Computed values

10 µm of 4H-SiC, doped to 1e16 cm⁻³ was studied in PBE bands corrected to HSE06 with PBE electron-phonon scattering, in energy-diffusion and device equations, where its breakdown voltage equals 1020 V.

CsCdPO4 (P63) was studied in r²SCAN, where its computed least direct gap equals 3.87 eV.

GdSAt (Pmmn) was studied in r2SCAN+rVV10, where its exfoliation energy equals 12.8 meV/Å².

the PtIn2 (111) surface (Fm-3m) was studied in RPBE, where its adsorption energy of COOH by RPBE equals -0.19 eV, its adsorption energy of HCOO by RPBE equals -0.71 eV and its adsorption energy of COOH less that of HCOO by RPBE equals 0.52 eV.